According to transition-state theory with Eckart tunneling on r²SCAN-D4//ωB97X-D3(BJ), SiF3I + HI → SiF2I2 + HF (gas-phase protonolysis) (remark: the same calculation in ωB97M-V missed its lab check on rates) has a decadic logarithm of the reaction rate constant in cm³ per molecule per second at 100 °C in the high-pressure limit of -36.5, a decadic logarithm of the reaction rate constant in cm³ per molecule per second at 200 °C in the high-pressure limit of -31.6, a decadic logarithm of the reaction rate constant in cm³ per molecule per second at 300 °C in the high-pressure limit of -28.3 and a decadic logarithm of the reaction rate constant in cm³ per molecule per second at 400 °C in the high-pressure limit of -26.0.
According to HSE06 on r²SCAN geometries, an O atom (of a hydroxyl; neighbours Ga at 1.93 Å (which has 4 O), Zn at 2.09 Å (4 O); H at 0.971 Å; 0.97 Å from the defect) at interstitial H (charge +1; as a hydroxyl; nearest metals Ga at 2.5 Å, Zn at 2.6 Å, In at 3.0 Å, Zn at 3.0 Å and Zn at 3.1 Å) in amorphous mixed oxide of indium, gallium and zinc in the atomic proportions 1:3:6 (remark: such values missed their lab check; a learned potential made the glass) has a ¹⁷O QCC (C_Q) of -6.28 MHz and an EFG asymmetry parameter η of 0.60.
At the PBEsol on HSE06 geometries level, Hf on Zr's site next to Si on Zr's site in monoclinic ZrO2 (space group P21/c) (charge -1, spin 1/2, about C1 symmetry, nucleus: O with 1 Si at 1.66 Å, 1 Hf at 2.12 Å and 1 Zr at 2.22 Å, 1.66 Å from the atom with the most spin) shows a ¹⁷O Fermi contact term of -59.9 MHz, an axial component of the ¹⁷O hyperfine tensor, (A∥ − A_iso)/2 of -8.13 MHz, a ¹⁷O quadrupole coupling constant of -3.10 MHz and a Voronoi atomic spin population ρ of 0.053 electrons.
At the r²SCAN level, a Zn atom (bonded to 4 O at 1.87 to 2.38 Å) in a-Ga-Zn-O (cation ratio Ga:Zn = 1:5) (pristine, quenched model 7) (remark: such values missed their lab check; a learned potential made the glass) shows a ⁶⁷Zn quadrupole coupling C_Q (eQV_zz/h) of 42.3 MHz and an EFG asymmetry parameter η of 0.61.